First-principles data

orthorhombic TiGaSb(100) (#43), 3.9 Å thick film; rev-vdW-DF2; work function 4.59 eV
TaMo, (100) film, about 10 Å thick, with Nb for the outermost Ta; PBE; work function 3.75 eV
hexagonal Hf2S (#194); PBE (remark: doubtful); density of states within about 0.4 eV of the Fermi energy 0.426 states/eV per atom
monoclinic WP2(100), 3.7 Å thick film; PBE; density of states within about 0.2 eV of the Fermi energy 0.579 states/eV per atom